At the PBEsol on HSE06 geometries level, an In substitutional on Sn in tetragonal rutile stannic oxide (charge 0, spin 1/2, about Cs symmetry, nucleus: Sn with 6 O at 2.06 to 2.08 Å, 4.78 Å from the atom with the most spin, mean of 2 alike) (remark: the isotropic part lacks core polarization) shows an isotropic ¹¹⁹Sn hyperfine coupling a of 24.9 MHz and an axial ¹¹⁹Sn hyperfine coupling b (A∥ = a + 2b) of -0.17 MHz.